Calculated properties

formula, symmetry, method, result
SmNaP2S6, P21/c, r2SCAN, nearest neighbours (P–S) 1.99 Å; nearest neighbours (Sm–S) 2.89 Å; nearest neighbours (Na–S) 2.93 Å
Zn5Ag2Ir, I4/mmm, r2SCAN, nearest neighbours (Ir–Zn) 2.64 Å; nearest neighbours (Zn–Zn) 2.64 Å; nearest neighbours (Ag–Zn) 2.74 Å
BiBa4SbAt2, P2/m, r²SCAN+rVV10, nearest neighbours (Ba–Sb) 3.43 Å; nearest neighbours (Ba–Bi) 3.46 Å; nearest neighbours (Ba–At) 3.77 Å
HfGa2MgO6, R3, r2SCAN, nearest neighbours (Ga–O) 1.91 Å; nearest neighbours (Hf–O) 2.03 Å; nearest neighbours (Mg–O) 2.06 Å
PaAuFrTe3, Cmcm, r²SCAN+rVV10, nearest neighbours (Au–Te) 2.75 Å; nearest neighbours (Pa–Te) 3.08 Å; nearest neighbours (Fr–Te) 3.86 Å
C12H10N4O3, P-1, r²SCAN+rVV10, nearest neighbours (H–N) 1.03 Å; nearest neighbours (C–H) 1.08 Å; nearest neighbours (O–N) 1.23 Å; nearest neighbours (C–O) 1.24 Å; nearest neighbours (C–N) 1.33 Å
SnPtSrGe2, I4mm, r2SCAN, nearest neighbours (Pt–Ge) 2.52 Å; nearest neighbours (Pt–Sn) 2.64 Å; nearest neighbours (Sr–Sn) 3.46 Å
RhBa3LiO6, C2/c, r2SCAN, nearest neighbours (Rh–O) 1.93 Å; nearest neighbours (Li–O) 2.18 Å; nearest neighbours (Ba–O) 2.62 Å
TlCsGe2F6, C2/c, r2SCAN, nearest neighbours (Ge–F) 1.83 Å; nearest neighbours (Tl–F) 2.77 Å; nearest neighbours (Cs–F) 3.08 Å
CsICl3, I4/mmm, r²SCAN+rVV10, nearest neighbours (I–Cl) 2.54 Å; nearest neighbours (Cs–Cl) 4.09 Å
Sn2YTlCl8, P-1, r²SCAN+rVV10, nearest neighbours (Sn–Cl) 2.53 Å; nearest neighbours (Y–Cl) 2.62 Å; nearest neighbours (Tl–Cl) 3.13 Å
OsEuGeSi, P21/m, r2SCAN, nearest neighbours (Os–Si) 2.39 Å; nearest neighbours (Os–Ge) 2.44 Å; nearest neighbours (Eu–Si) 3.00 Å
TaTiKO5, Pnma, r2SCAN, nearest neighbours (Ti–O) 1.78 Å; nearest neighbours (Ta–O) 1.79 Å; nearest neighbours (K–O) 2.79 Å
CsPr(SeO4)2, P-3, r2SCAN, nearest neighbours (Se–O) 1.62 Å; nearest neighbours (Pr–O) 2.38 Å; nearest neighbours (Cs–O) 3.33 Å
Cs2SeF6, P-3m1, r2SCAN, nearest neighbours (Se–F) 1.95 Å; nearest neighbours (Cs–F) 3.16 Å
Ga3RuY2, P63/mmc, r2SCAN, nearest neighbours (Ru–Ga) 2.66 Å; nearest neighbours (Y–Ga) 3.07 Å
CrTl2K2Cl6, C2/m, r²SCAN+U+rVV10, nearest neighbours (Cr–Cl) 2.42 Å; nearest neighbours (Tl–Cl) 2.99 Å; nearest neighbours (K–Cl) 3.06 Å
In5FrS8, C2/m, r2SCAN, nearest neighbours (In–S) 2.49 Å; nearest neighbours (Fr–S) 3.57 Å
Al2GaAg4, P3m1, r2SCAN, nearest neighbours (Ag–Al) 2.74 Å; nearest neighbours (Ag–Ga) 2.79 Å
Ag2Y5Te, I4/mcm, r2SCAN, nearest neighbours (Y–Ag) 3.01 Å; nearest neighbours (Y–Te) 3.22 Å
CuIrRh4, C2/m, r2SCAN, nearest neighbours (Rh–Rh) 2.63 Å; nearest neighbours (Rh–Cu) 2.66 Å; nearest neighbours (Rh–Ir) 2.67 Å
Zr2Y2S7, Imm2, r2SCAN, nearest neighbours (Zr–S) 2.60 Å; nearest neighbours (Y–S) 2.65 Å
MnHBr4, P-1, r²SCAN+U+rVV10, nearest neighbours (H–Br) 1.49 Å; nearest neighbours (Mn–Br) 2.42 Å
Hf2ScYP4, P2/m, r2SCAN, nearest neighbours (Hf–P) 2.61 Å; nearest neighbours (Sc–P) 2.69 Å; nearest neighbours (Y–P) 2.74 Å